DFT results

Task: estimate the HSE06-D3(BJ)//r2SCAN+rVV10 result for the reaction O-H* + SiMe3(OMe) + H2O → O-SiMe3* + MeOH + H2O (first ligand exchange) on α-cristobalite SiO$_{2}$(101) with 4.9 single Si-OH groups per nm² (1.63 nm² simulation cell) (remark: r2SCAN+rVV10 missed its lab check on barriers).
Answer: forward reaction barrier from the adsorbed state 1.54 eV, transition state energy with respect to the isolated reactants -0.07 eV and barrier for the back reaction of the adsorbed products 1.52 eV

Q: What does GGA-PBEsol give for adsorbed Se* on the (111) facet of Cu (Fm-3m) (hcp-hollow Se, 3-fold coordinated by terrace Cu in the middle of a terrace 12.4 Å across, non-reconstructed (557) slab with close-packed A-type edges (square microfacets), 7.6 Å of step per Se atom)?
A: The Δz above the unrelaxed top layer of the terrace is 1.78 Å and the shortest Se-Cu interatomic distance is 2.33 Å.

Q: What does ωB97X-D3(BJ) give for gaseous SiMeI2 (name: diiodo(methyl)silicon)?
A: The Si-C internuclear distance is 1.871 Å, the distance from central Si to ligand I is 2.422 Å, the θ_C-Si-I is 109 ° and the iodine–silicon–iodine angle is 110 °.

Task: estimate the HSE result for O_i point defect near the interface of a-Al$_{2}$O$_{3}$ on a-InGaZn$_{4}$O$_{7}$ (host a-Al$_{2}$O$_{3}$, depth from interface 2: 5.4 Å, bonded neighbors: 1 O at q = +2, 4 Al at q = -2) (remark: one site in one model; the defect moves or rebonds away from this site).
Answer: total spin magnetic moment (q = 0) 0.00 μ_B, shortest interatomic distance from the O atom to a bonded neighbour, Al, charge state 0 1.75 Å and intrinsic atomic orbital charge, O atom, q = 0 -0.90 e

Q: What does rev-vdW-DF2 give for gaseous ZrC10H27N3Si in the saturated vapor over solid Zr2(C6H15NSi)2(NMe2)4 (C6H15NSi has SMILES CC(C)(C)[Si](C)(C)[N-2]) (molecular crystal, space group P21/c, Z = 2 in the primitive cell) (remark: this method missed its lab check on differences between like compounds; melting and decomposition are ignored; this method overstates metal-organics' vapor pressures, on average over tenfold; a very soft mode may overstate the entropy and pressure; this functional's sublimation energies depend on the pseudopotentials)?
A: The mole fraction in the saturated vapor at a total pressure of 1 Torr is 6.1e-22.

Task: estimate the DFT-LDA result for Li and Hf co-doped wurtzite AlN (12.5% and 25% of cation sites, respectively) (fully relaxed, single Al$_{30}$Hf$_{12}$Li$_{6}$N$_{48}$ SQS).
Answer: κ$_{⊥}$ (static, perpendicular to c, fixed strain) 9.73 and ε$_{zz}$ (static, z ∥ c) at constant strain 18.06

Q: What does a mean-field microkinetic model on r2SCAN+rVV10//rev-vdW-DF2 (worse than guessing on published processes) give for thermal ALD of RuAl on Al-terminated RuAl(100) from Ru(Me-amd)2(CO)2, then AlH3(N(CH3)3) (doses: 10 Pa for 2 s then 100 Pa for 10 s, with 5 s purges, Me-amd: N,N'-dimethylacetamidinate) (remark: this model missed its lab check; depends on steps whose barriers are unknown; growth from the precursor alone may be false; the precursor already loosens a ligand as it lands; the model has no sink for the precursor's carbon, so any that stays limits growth; some by-products' volatility is assumed; the cycles deposit an excess of the co-reactant's metal, with solid Al2O3 favoured; the co-reactant alone keeps depositing its own metal)?
A: The net Al deposition per ALD cycle at 300 °C is 20 atoms/nm² and the net Ru deposition per ALD cycle at 300 °C is 0.00 atoms/nm².

Q: What does r2SCAN+rVV10 give for a free-standing (001) film of 6 cation layers cut from monoclinic (P21/c) Hf0.5Zr0.5O2 (Hf and Zr in alternate planes, with 1 HCl taken up on each face per 27 Å² cell) (remark: not checked against measurements; sensitive to the arrangement of H)?
A: The average bond distance in metal layer 1 counting from the face with the higher vacuum energy is 2.113 Å, the average bond distance in metal layer 2 counting from the face with the higher vacuum energy is 2.134 Å, the average bond distance in metal layer 3 counting from the face with the higher vacuum energy is 2.134 Å, the average bond distance in metal layer 4 counting from the face with the higher vacuum energy is 2.134 Å, the average bond distance in metal layer 5 counting from the face with the higher vacuum energy is 2.133 Å and the average bond distance in metal layer 6 counting from the face with the higher vacuum energy is 2.112 Å.

Task: estimate the rev-vdW-DF2 result for the reaction Mo(N(CH3)2)(NH2)* → Mo(N(CH3)2)(NH)* + H* on Mo/N-terminated β-Mo2N(001) (remark: this method missed its lab check).
Answer: reaction barrier measured from the adsorbed reactant 1.17 eV

Task: estimate the PBEsol on HSE06 geometries result for an aluminum antisite on the nitrogen site in wurtzite AlN (P6$_{3}$mc) (charge 0, spin 1, about C3v symmetry, nucleus: Al with 3 N at 1.86 to 1.87 Å and 1 Al at 2.32 Å, 2.32 Å from the atom with the most spin, mean of 3 alike).
Answer: e²qQ/h of ²⁷Al 5.55 MHz and net unpaired spin inside the atomic Voronoi polyhedron 0.207 electrons

Task: estimate the r2SCAN-D4//PBE0-D3(BJ) result for the gas-phase reaction WOCl4(NH2Me) → WOCl4 + MeNH2 (remark: this method missed its lab check).
Answer: BDE at 298 K 98.5 kJ/mol

Task: estimate the PBEsol ΔSCF on r2SCAN+rVV10 geometries result for an F atom (bonded to Al; one of 3 alike) of intact adsorbed AlF3 on hydroxylated α-Al$_{2}$O$_{3}$ (0001) facet with bridge-bonded OH at a surface concentration of 15.3/nm² (adsorption density 0.73 nm⁻²) (remark: its lab check passed, but had no case like this).
Answer: F 1s BE (vs. E$_{vac}$ of the adsorbate-free surface, one-point calibration to experiment) 689.99 eV

Task: estimate the scalar-relativistic CCSD(T) result for a two-atom system of uncharged Sc and Xe in free space (lowest-energy state found, zero impact parameter, as a function of c.m. collision energy) (remark: not checked against measurements).
Answer: turning-point distance for a collision energy of 1 eV 2.598 Å, turning-point distance for a collision energy of 3 eV 2.240 Å, turning-point distance for a collision energy of 10 eV 1.870 Å, turning-point distance for a collision energy of 30 eV 1.537 Å, turning-point distance for a collision energy of 100 eV 1.179 Å and turning-point distance for a collision energy of 300 eV 0.884 Å

Task: estimate the r2SCAN+rVV10 result for one Mo atom on free-standing pristine monolayer WSe$_{2}$ in the 1H phase, under 6% biaxial tension (remark: not checked against measurements; may not be converged; a trap on the path costs more to leave).
Answer: barrier to cross the sheet from its landing position 0.13 eV

Q: What does r2SCAN-D4/SMD//B3LYP-D4 with no outer waters and a literature proton hydration energy give for the formation of [SbCl(OH)$_{3}$]⁻ from [SbCl(OH)$_{2}$] and H$_{2}$O in aqueous solution with release of H⁺ (remark: the same calculation in ωB97M-V/SMD missed its lab check; the method's mean absolute error on like measurements is 4.0 log units)?
A: The −log₁₀ K$_{a}$ (T = 25 °C) is 5.2.

Task: estimate the RPBE//r2SCAN+rVV10 result for the reaction NH3(g) → N(surface) + 3/2 H2(g) on Ru(0001) + 11.9 N/nm² (adsorbed on the bare surface) (in-plane supercell area: 0.76 nm2) (remark: r2SCAN+rVV10 missed its lab check; a rebuilt layer, which a real surface needn't reach).
Answer: integral reaction energy at this coverage, averaged from zero coverage 1.00 eV

Q: What does r2SCAN+rVV10 give for an antipolar o-ZrO$_{2}$ (011) film (Pbca, freestanding, 8 cation layers thick) (indexed with a = 10.1 Å, b = 5.3 Å, c = 5.1 Å, coverage of 6 H$_{2}$O per 74 Å² on each surface) (remark: this method missed its lab check)?
A: The surface energy γ (mean of both faces, relative to the crystal and free H2O at 0 K) is -0.10 J m-2 and the energy of adsorption on the initially bare film, per H$_{2}$O (negative when energetically favoured) is -1.574 eV.

Q: What does r2SCAN+rVV10 give for a surface Si atom (bonded to 4 Co and Si, and to Ti of the adsorbate; 1.5 Å below the adsorbate-free surface's top heavy atom) beside reacted TiCl4 (split into Cl3Ti (on Co and Si) and Cl (on Co and Si)) on Si-terminated bare CoSi$_{2}$(111) surface (outermost trilayer Si-Co-Si) (adsorption density 0.91 nm⁻²) (remark: other products may be lower)?
A: The smallest bond length d(Si–Co) is 2.25 Å, the distance from Si to its farthest bonded Co neighbor is 2.32 Å, the d_Si-Si is 2.55 Å and the distance from surface Si to the bonded Ti atom of the adsorbate is 2.82 Å.

Task: estimate the r2SCAN+rVV10 result for H/diamond(100), coverage 23.7 H nm⁻², adsorbed on the clean 2×1 reconstruction with symmetric dimers (in-plane supercell area: 1.01 nm2) (remark: a rebuilt layer, which a real surface needn't reach; from a provisional projection; r2SCAN+rVV10's magnetism here may be an artefact).
Answer: average H–C ICOHP of added H bonded to 1 C -8.76 eV and mean ICOBI per H–C bond, added H with 1 C neighbors 0.92

Q: What does PBEsol ΔSCF on r2SCAN+rVV10 geometries give for an O atom (bonded to H and C, and to Al of the surface) of intact adsorbed MeOH on clean NiAl(110) (adsorption density 1.08 nm⁻²) (remark: not checked against measurements)?
A: The core-level O 1s binding-energy shift (relative to O bonded to H and C in gaseous MeOH, after adding the adsorbate-free surface's work function) is -0.47 eV.

Q: What does HSE06-D3(BJ)//r2SCAN+rVV10 give for the reaction Si (second layer) + Ge (top layer) → Si (top layer) + Ge (second layer) (direct exchange between the top two layers; the two bonded atoms swap places directly, with no adatom or vacancy to help) on bare Ge(001)-2×1 surface (2.56 nm² simulation cell) (remark: not checked against measurements)?
A: The forward activation energy is 1.86 eV and the activation energy of the reverse reaction is 1.56 eV.

Task: estimate the optB88-vdW//r2SCAN+rVV10 result for the reaction pyridine → C5H4N* + H* (by C-H scission) on a-WO$_{3}$ surface (4.1 OH nm⁻²) representing the native oxide of tungsten (1.46 nm² periodic slab model) (remark: r2SCAN+rVV10 missed its lab check on barriers; a lower path may exist; one patch of a glass that a learned potential made).
Answer: transition-state energy relative to the adsorbed state 2.66 eV and TS energy relative to separated reactants 1.39 eV

Q: What does scalar-relativistic r2SCAN give for a two-atom system of uncharged Ge and As in free space (lowest-lying state found, unrestricted orbitals)?
A: The twice the total spin projection (2S_z) at 1.2 Å is 1, the twice the total spin projection (2S_z) at 1.3 Å is 1, the twice the total spin projection (2S_z) at 1.4 Å is 1, the twice the total spin projection (2S_z) at 1.5 Å is 1, the twice the total spin projection (2S_z) at 1.6 Å is 1 and the twice the total spin projection (2S_z) at 1.8 Å is 1.

Q: What does ωB97M-V//ωB97X-D3(BJ) give for the GeCl$_{2}$Br⁻ + Br dissociation channel of electron attachment to an isolated GeCl$_{2}$Br$_{2}$ molecule (remark: not checked against measurements)?
A: The thermochemical threshold E$_{th}$(0 K) is -0.82 eV.

Q: What does r²SCAN give for an In atom (bonded to 5 O; 3.92 Å from the defect) at interstitial H (charge +1; as a hydroxyl; nearest metals Ga at 2.3 Å, Zn at 2.6 Å, Ga at 2.9 Å, In at 3.1 Å and Ga at 3.2 Å) in amorphous In-Ga-Zn oxide (In:Ga:Zn = 2:2:1) (remark: not checked against measurements; a learned potential made the glass; includes a lasting rearrangement of the glass; without the cell's charged background, about 0.2 eV higher per unit of positive charge; with the core hole its sign may differ)?
A: The initial-state In 1s core-level binding energy shift relative to the In average in the defect-free film is -0.06 eV and the change in the atom's initial-state In 1s binding energy on introducing the defect is 0.04 eV.

Q: What does B2GP-PLYP-D3(BJ)//ωB97X-D3(BJ) give for the gas-phase ion-pair formation e⁻ + Cu(acac)(PF3) → Cu(PF3)⁺ + acac⁻ + e⁻ (acac: acetylacetonato) (remark: not checked against measurements)?
A: The thermochemical threshold E$_{th}$(0 K) is 8.39 eV.

Q: What does PBEsol + Boltzmann transport give for AlOs (Pm-3m) (remark: the same calculation in r2SCAN missed its lab check)?
A: The ρ$_{ph}$(295 K) is 6.17 uOhm cm, the ρ$_{ph}$(373 K) is 7.94 uOhm cm and the ρ$_{ph}$(673 K) is 14.6 uOhm cm.

Task: estimate the r2SCAN+rVV10 result for the reaction Si-O + NH3 → Si-NH2 + H-O of one molecule with one Si-O bond in amorphous Si$_{40}$O$_{70}$ (SiOₓ, x = 1.75) (at one 1.63 Å bond picked as typical, with the attacked Si bonded to 3 O and 1 Si, and the leaving O to 2 Si at an angle of 144° to the bond, before the molecule comes) (remark: the glass is a bond-switching model).
Answer: net Bader charge of the silicon atom under attack 2.57 e and partial charge (Bader) on the leaving O -1.64 e

Q: What does PBEsol + Boltzmann transport give for D513 Cu2Al3(11-20) with one adsorbed Cl atom per cell (142 Å² surface cell) (remark: the same calculation in r2SCAN missed its lab check on pure metals; a wider cell would probably scatter more)?
A: The degree of diffuse electron scattering, 1 - p (0 when purely specular) is 0.384, the excess resistivity × film thickness per surface, thick-film limit, mean over current directions is 10.35 μΩ cm nm, the surface-scattering contribution to the resistivity–thickness product per surface, thick-film limit, current along [0001] is 13.72 μΩ cm nm, the surface-scattering contribution to the resistivity–thickness product per surface, thick-film limit, current along [1-100] is 6.93 μΩ cm nm, the diffuse scattering cross section per defect is 15.3 Å² and the increase in ρt over the clean surface, normalized to 1 defect per nm² is 4.13 μΩ cm nm.

Task: estimate the HSE result for an O vacancy in amorphous In-Ga-Zn oxide (In:Ga:Zn = 1:1:2) (mean over 7 sites with 1 In + 1 Ga + 2 Zn around the O site) (remark: a learned potential made the glass; not checked against measurements; the RPA puts such levels lower in energy; some of its traps are shallow in r2SCAN, and may ionise in a larger cell).
Answer: trap depth E$_{c}$ − E$_{t}$ (+2/0) 0.03 eV, +2/0 defect level depth below the conduction band edge (positive = below E$_{C}$), after any hop to a lower-energy site in each charge state -0.22 eV and thermodynamic +2/0 transition level measured down from the CBM, both charges on a single site 0.10 eV

Q: What does HSE06 + transition-state theory with r2SCAN prefactors give for an O vacancy holding two H in amorphous In-Ga-Zn oxide (In:Ga:Zn = 1:1:4) (mean over sites) (remark: a learned potential made the glass; not checked against measurements)?
A: The lg of the lowest-barrier 2 metal–H → metal–H + hydroxyl rate in s⁻¹, 0 charge state, 100 °C is -7.2, the lg of the lowest-barrier 2 metal–H → metal–H + hydroxyl rate in s⁻¹, 0 charge state, 250 °C is -1.6 and the lg of the lowest-barrier 2 metal–H → metal–H + hydroxyl rate in s⁻¹, 0 charge state, 400 °C is 1.7.

Task: estimate the DFT-LDA result for tetragonal P42/nmc ZrO$_{2}$ with Sc and Ta substituting 6.25% and 6.25% of the cations, respectively (fully relaxed, single Zr$_{28}$Sc$_{2}$Ta$_{2}$O$_{64}$ SQS) (remark: the same calculation in r2SCAN+rVV10 missed its lab check).
Answer: energy above the polar orthorhombic phase (Pca2_1) 20.9 meV per formula unit